First-principles data

transition-state theory on ωB97M-V//r2SCAN+rVV10 gives the reaction O-H* + MoOF4 → O-MoF4(OH)* on hydroxylated m-ZrO₂(1̄11) surface (4.5 bridging OH/nm²) (1.33 nm² supercell, gas pressure 10 Pa) (remark: r2SCAN+rVV10 missed its lab check on sticking probabilities; includes a rearrangement of the surface; other bonds change too; with estimated vibrations) a lg(k/s⁻¹) for the reaction starting from the adsorbed state, 250 °C of -4.0. rev-vdW-DF2 predicts that N in place of one Rh atom 3.3 Å below the Si-terminated MnP-type RhSi(011) surface (axes b < a < c, N relaxes off the site) has a perpendicular height of nitrogen measured from the outermost atoms of the clean surface of -3.46 Å, an off-site displacement of N of 1.07 Å, a nearest-neighbor N–Si distance of 1.83 Å, a nearest-neighbor N–Rh distance of 2.12 Å, a partial charge on N from Bader analysis of -2.01 e and a greatest distance moved by a host atom of 0.64 Å.